- BN in F-43m, S on N's site next to interstitial H: PBE0 pair binding energy for (S_{N}–Hᵢ)× formed from S_{N}• + Hᵢ′ (positive means attraction) 1.60 eV